Relaxed structures from a DFT study of CH3C(CH2)(CH3)NH2 adsorbed on Co(0001)

They can include metastable forms and reference structures, such as a clean host or a free molecule. Learned potentials proposed many of the starting structures, and made any amorphous part.

A slab (C4Co64H10N, net moment 103.6 μB), relaxed in rev-vdW-DF2 with the first 32 atoms held:
79
Lattice="9.913 0 0 -4.9565 8.5849 0 0 0 25" pbc="T T F"
Co 0 1.431 6
Co 2.478 1.431 6
Co 4.957 1.431 6
Co 7.435 1.431 6
Co -1.239 3.577 6
Co 1.239 3.577 6
Co 3.717 3.577 6
Co 6.196 3.577 6
Co -2.478 5.723 6
Co 0 5.723 6
Co 2.478 5.723 6
Co 4.957 5.723 6
Co -3.717 7.87 6
Co -1.239 7.87 6
Co 1.239 7.87 6
Co 3.717 7.87 6
Co 1.239 0.715 8.001
Co 3.717 0.715 8.001
Co 6.196 0.715 8.001
Co 8.674 0.715 8.001
Co 0 2.862 8.001
Co 2.478 2.862 8.001
Co 4.957 2.862 8.001
Co 7.435 2.862 8.001
Co -1.239 5.008 8.001
Co 1.239 5.008 8.001
Co 3.717 5.008 8.001
Co 6.196 5.008 8.001
Co -2.478 7.154 8.001
Co 0 7.154 8.001
Co 2.478 7.154 8.001
Co 4.957 7.154 8.001
Co 0.006 1.423 10.036
Co 2.48 1.425 10.029
Co 4.963 1.43 10.027
Co 7.446 1.427 10.029
Co -1.23 3.583 10.042
Co 1.245 3.588 10.043
Co 3.726 3.573 10.033
Co 6.201 3.574 10.036
Co -2.463 5.71 10.044
Co 2.476 5.711 10.037
Co 4.964 5.718 10.038
Co -3.712 7.864 10.032
Co -1.219 7.857 10.048
Co 1.234 7.856 10.043
Co 3.724 7.864 10.034
Co 0.014 5.736 10.093
Co 1.25 0.7 11.983
Co 3.708 0.741 11.957
Co 6.21 0.738 11.952
Co 8.672 0.702 11.98
Co 0.014 2.813 11.954
Co 7.429 2.849 11.967
Co 2.491 2.856 11.969
Co 4.962 2.863 11.981
Co -1.23 4.996 12.029
Co 3.711 4.999 11.973
Co 6.195 5.004 11.981
Co 2.493 7.143 11.955
Co 4.959 7.145 11.982
Co -2.498 7.157 11.954
Co 1.208 4.972 12.07
Co 0.01 7.219 12.093
H -1.051 4.679 13.818
C 0.092 4.797 13.806
N -0.056 7.227 14.167
H 0.401 3.842 14.273
H 2.459 6.3 14.312
H -1.043 7.42 14.381
H 0.477 8.016 14.553
C 0.364 5.939 14.812
C 1.84 6.04 15.189
H 2.204 5.075 15.57
H -1.55 5.671 15.834
H 1.994 6.804 15.969
C -0.477 5.721 16.082
H -0.197 4.777 16.57
H -0.321 6.539 16.803

A slab (C4Co64H10N, net moment 103.7 μB), relaxed in rev-vdW-DF2 with the first 32 atoms held:
79
Lattice="9.913 0 0 -4.9565 8.5849 0 0 0 25" pbc="T T F"
Co 0 1.431 6
Co 2.478 1.431 6
Co 4.957 1.431 6
Co 7.435 1.431 6
Co -1.239 3.577 6
Co 1.239 3.577 6
Co 3.717 3.577 6
Co 6.196 3.577 6
Co -2.478 5.723 6
Co 0 5.723 6
Co 2.478 5.723 6
Co 4.957 5.723 6
Co -3.717 7.87 6
Co -1.239 7.87 6
Co 1.239 7.87 6
Co 3.717 7.87 6
Co 1.239 0.715 8.001
Co 3.717 0.715 8.001
Co 6.196 0.715 8.001
Co 8.674 0.715 8.001
Co 0 2.862 8.001
Co 2.478 2.862 8.001
Co 4.957 2.862 8.001
Co 7.435 2.862 8.001
Co -1.239 5.008 8.001
Co 1.239 5.008 8.001
Co 3.717 5.008 8.001
Co 6.196 5.008 8.001
Co -2.478 7.154 8.001
Co 0 7.154 8.001
Co 2.478 7.154 8.001
Co 4.957 7.154 8.001
Co 0.008 1.427 10.038
Co 2.483 1.425 10.034
Co 4.964 1.425 10.027
Co 7.447 1.428 10.031
Co -1.228 3.587 10.038
Co 1.245 3.571 10.029
Co 3.723 3.571 10.037
Co 6.203 3.568 10.031
Co 2.486 5.718 10.028
Co 4.961 5.719 10.034
Co -3.697 7.865 10.046
Co 1.234 7.857 10.042
Co 3.73 7.87 10.031
Co -2.461 5.718 10.055
Co -0.006 5.732 10.072
Co -1.221 7.85 10.071
Co 1.242 0.717 11.981
Co 3.711 0.736 11.957
Co 6.215 0.737 11.955
Co 8.683 0.717 11.982
Co -0.003 2.867 11.969
Co 2.48 2.857 11.979
Co 4.954 2.85 11.977
Co 7.442 2.852 11.971
Co 1.252 4.989 11.958
Co 3.715 5.001 11.979
Co 6.167 4.976 11.96
Co -2.485 7.138 12.026
Co 2.514 7.153 11.956
Co 4.947 7.154 11.971
Co -1.274 5.024 12.068
Co 0.06 7.171 12.086
C -1.991 5.91 13.809
H -2.658 6.844 13.828
N 0.054 7.234 14.16
H 0.482 4.588 14.298
H -2.663 5.162 14.273
H -0.263 8.188 14.377
H 1.004 7.158 14.541
C -0.86 6.234 14.81
C -0.045 4.997 15.179
H -0.706 4.205 15.559
H -2.027 7.767 15.841
H 0.7 5.235 15.956
C -1.454 6.857 16.084
H -2.136 6.149 16.575
H -0.661 7.123 16.801

A slab (C4Co64H10N, net moment 103.5 μB), relaxed in rev-vdW-DF2 with the first 32 atoms held:
79
Lattice="9.913 0 0 -4.9565 8.5849 0 0 0 25" pbc="T T F"
Co 0 1.431 6
Co 2.478 1.431 6
Co 4.957 1.431 6
Co 7.435 1.431 6
Co -1.239 3.577 6
Co 1.239 3.577 6
Co 3.717 3.577 6
Co 6.196 3.577 6
Co -2.478 5.723 6
Co 0 5.723 6
Co 2.478 5.723 6
Co 4.957 5.723 6
Co -3.717 7.87 6
Co -1.239 7.87 6
Co 1.239 7.87 6
Co 3.717 7.87 6
Co 1.239 0.715 8.001
Co 3.717 0.715 8.001
Co 6.196 0.715 8.001
Co 8.674 0.715 8.001
Co 0 2.862 8.001
Co 2.478 2.862 8.001
Co 4.957 2.862 8.001
Co 7.435 2.862 8.001
Co -1.239 5.008 8.001
Co 1.239 5.008 8.001
Co 3.717 5.008 8.001
Co 6.196 5.008 8.001
Co -2.478 7.154 8.001
Co 0 7.154 8.001
Co 2.478 7.154 8.001
Co 4.957 7.154 8.001
Co -0.006 1.425 10.044
Co 2.482 1.432 10.031
Co 4.976 1.42 10.044
Co -1.229 3.573 10.032
Co 1.246 3.574 10.038
Co 3.719 3.575 10.032
Co 6.204 3.572 10.028
Co -2.47 5.719 10.037
Co 0.01 5.72 10.03
Co 2.484 5.734 10.037
Co 4.965 5.713 10.031
Co -3.705 7.866 10.032
Co -1.229 7.866 10.029
Co 7.432 1.412 10.069
Co 1.262 7.879 10.072
Co 3.716 7.866 10.054
Co 1.258 0.717 11.969
Co 3.692 0.716 11.957
Co 8.688 0.7 12.026
Co 0.006 2.865 11.98
Co 2.479 2.864 11.984
Co 4.946 2.886 11.956
Co 7.452 2.883 11.954
Co -1.229 5.004 11.978
Co 1.253 5.015 11.968
Co 3.72 4.999 11.972
Co 6.21 4.999 11.979
Co -2.465 7.148 11.977
Co 0 7.139 11.958
Co 4.997 7.122 11.959
Co 6.145 0.736 12.084
Co 2.524 7.171 12.068
H 8.863 0.398 13.83
C 3.233 8.053 13.811
N 6.159 0.814 14.157
H 0.742 6.758 14.293
H 3.9 7.301 14.274
H 6.491 1.764 14.369
H 5.207 0.756 14.54
C 2.102 8.388 14.808
C 1.271 7.161 15.176
H 1.923 6.36 15.555
H 8.244 1.322 15.84
H 0.528 7.406 15.952
C 7.659 0.42 16.083
H 3.374 8.288 16.576
H 6.87 0.697 16.799
